Computed values

We ran DFT (r2SCAN) on a Ga atom (bonded to 4 O; to 5 O without the defect; 3.42 Å from the defect) at an O vacancy holding two H (charge +2; as one H on metal and a hydroxyl; the missing O was bonded to 1 In, 1 Ga and 2 Zn; nearest metals Ga at 1.8 Å, In at 2.1 Å, Zn at 2.4 Å, Zn at 2.5 Å and In at 3.5 Å) in a-InGaZnO4 (cooling rate 270 K/ps) (remark: such values missed their lab check; a learned potential made the glass; the sign means little, as η is near 1) and found that its nuclear quadrupole coupling constant C_Q of ⁷¹Ga is -21.2 MHz and its EFG asymmetry parameter η is 0.97.